Simulation summary

## B1 F4 Ga1 (I-42m)
PBEsol results
hole mass (harmonic mean over directions): 3.100 m_e
shear modulus (Hill average): 4.46 GPa
Young's modulus (Hill average): 12.52 GPa
elastic constant C11: 24.21 GPa
elastic constant C12: 21.27 GPa

## gallium aluminum nitride GaAlN2 (R3m), (10-10)-plane biaxial strain: +2%
PBEsol results
volume: 11 Å³ per atom

## Ga1 In1 S5 Te1 (P1)
PET-MAD-S 1.6 (machine-learned potential) results
formation energy: -0.5 eV per atom

## tetragonal barium peroxide, +0.75% strain applied along the [001] axis
PBEsol results
static dielectric constant: 16
measured: unstrained BaO2 (C11, I4/mmm): static permittivity 10.7 (at 2 MHz)

## Pb2Sn2SSe3 (Pmm2), -0.75% uniaxial strain along [010]
r2SCAN results
lowest optical phonon at the zone centre (negative if imaginary): -106.3 cm⁻¹

## F1 Ni1 O2 (C2221)
r2SCAN results
volume: 9 Å³ per atom

## phi-AgIn2, (110)-plane biaxial strain: -3%
r2SCAN results
lowest optical phonon at the zone centre (negative if imaginary): 44.31 cm⁻¹

## potassium indium oxide KInO2 (R-3m)
PBEsol results
lowest optical phonon at the zone centre (negative if imaginary): 113.2 cm⁻¹
mean electronic relative permittivity: 3.933
long-wavelength refractive index (mean over directions): 1.983
birefringence (extraordinary less ordinary index): -0.183

## Ge1 S2 Se2 Sn1 (Pm)
r2SCAN+rVV10 results
remark: without LO-TO splitting
highest zone-center phonon frequency: 340 cm⁻¹

## silver cesium gallium fluoride AgCs2GaF6 (P-3m1)
r2SCAN results
lowest optical phonon at the zone centre (negative if imaginary): 47.16 cm⁻¹
mean electronic relative permittivity: 2.183
long-wavelength refractive index (mean over directions): 1.478
birefringence (extraordinary less ordinary index): 0.027

## Al3 As1 P2 (Imm2), (100)-plane biaxial strain: +1%
mBEEF results
computed smallest direct gap: 2.116 eV

## intermetallic Zr3W2 (I4/mmm), at the lattice parameters of Ta3W2
PBEsol results
density of states within about 0.2 eV of the Fermi level: 1.413 states/eV per atom

## ZrSn3Se8 (R-3m)
LDA results
remark: doubtful: it includes the strain energy of another functional's geometry
formation energy: -0.5 eV per atom

## calcium tin oxide CaSn2O5 (C2/c)
r2SCAN results
formation energy: -2.1 eV per atom

## Cd6Se5Te (P3m1)
r2SCAN results
volume: 30 Å³ per atom

## tantalum zirconium tungsten silicide TaZrWSi6 (Fmm2)
PBEsol results
resistivity at 300 K: 22 μΩ cm